[LAK on r2SCAN geometries] amorphous Ga-Zn oxide (Ga:Zn = 5:1), O atom (bonded to 3 Ga; 3.18 Å from the defect) at interstitial H (charge -1; as a hydroxyl; nearest metals Ga at 2.2 Å, Zn at 2.5 Å, Ga at 2.5 Å, Ga at 2.7 Å and Ga at 3.1 Å) (remark: such values missed their lab check; a learned potential made the glass; metals trap two of the electrons; includes a lasting rearrangement of the glass): quadrupole coupling C_Q of ¹⁷O = 5.18 MHz
[DFT-r2SCAN] amorphous multicomponent oxide with In, Ga and Zn cations in a mole ratio of 2:1:3, O atom (bonded to 1 In and 2 Zn; 3.04 Å from the defect) at an O vacancy (charge +2; the missing O was bonded to 2 In and 2 Zn; nearest metals Zn at 2.1 Å, In at 2.3 Å, In at 2.3 Å, Zn at 2.4 Å and Zn at 3.5 Å) (remark: such values missed their lab check; a learned potential made the glass): quadrupole coupling C_Q of ¹⁷O = 5.09 MHz, field-gradient asymmetry η = 0.89